## rhombohedral CsCd2BO3Cl2 (space group R32, no. 155)
SevenNet-l3i5 (machine-learned potential) results
volume: 28.5 Å³/atom

## orthorhombic ScGa3Al2P6 (space group C222, no. 21)
DFT (PBEsol) results
volume: 21.1 Å³/atom

## monoclinic Ca2Pt2In (space group C2/c, no. 15), (100) face, 9.7 Å film
r2SCAN meta-GGA results
density of states within about 0.2 eV of the Fermi level: 0.485 states/eV per atom

## trigonal CaAlSiH (space group P3m1, no. 156), (11-20) face, 8.2 Å film
AM05 results
surface energy: 1.01 J/m2

## tetragonal Hf5In (space group P4/mmm, no. 123), v_In (q = 0), 24-atom cell
DFT (PBEsol) results
density of states within about 0.4 eV of the Fermi level: 1.152 states/eV per atom

## infinite-layer SrCuO2 (space group P4/mmm, no. 123), Sc_Sr, 1 in 8
SevenNet-0 (machine-learned potential) results
substitution energy: -1.63 eV

## tetragonal CaLa4Te5 (space group I4/mmm, no. 139), (110) face, 12.7 Å film
PET-MAD-S 1.6 (machine-learned potential) results
surface energy: 0.42 J/m2

## orthorhombic W3Mo13 (space group Amm2, no. 38), v_Mo (q = 0) (site 3 of 7), 32-atom cell
DFT-LDA results
remark: doubtful
density of states within about 0.4 eV of the Fermi level: 0.607 states/eV per atom

## tetragonal Y3Cu (space group P4/mmm, no. 123), Au_Cu, 25% Au
mBEEF results
density of states within about 0.4 eV of the Fermi level: 1.280 states/eV per atom

## PtPdCu2, slab model of the (110) surface, about 8 Å thick, with Mg for the outermost Cu
DFT (PBEsol) results
density of states within about 0.2 eV of the Fermi level: 0.405 states/eV per atom

## tetragonal MgIr4Zn2Ga (space group P4/mmm, no. 123), Ge_Ga, 1 in 4
PET-MAD-S 1.6 (machine-learned potential) results
substitution energy: 0.13 eV

## cubic NbNiSn (space group F-43m, no. 216), (110) face, 10.5 Å film
r2SCAN meta-GGA results
density of states within about 0.2 eV of the Fermi level: 0.447 states/eV per atom

## triclinic CuCo2As2O8 (space group P-1, no. 2), (001) face, 12.4 Å film
r2SCAN+rVV10 results
largest spin moment on one atom: 2.637 μB

## tetragonal HfVAu4 (space group P4/mmm, no. 123), (110) face, 4.9 Å film
r2SCAN meta-GGA results
remark: doubtful
surface energy: 1.13 J/m2

## triclinic Zr2Ni2P3 (space group P-1, no. 2), Au_Ni (site 1 of 2), 1 in 8
DFT (PBEsol) results
density of states within about 0.4 eV of the Fermi level: 0.423 states/eV per atom

## ζ′-Au5Sn, Ir_Au (next to 10 Au and 2 Sn), 1 in 20
HSE12s results
remark: doubtful
density of states within about 0.4 eV of the Fermi level: 0.293 states/eV per atom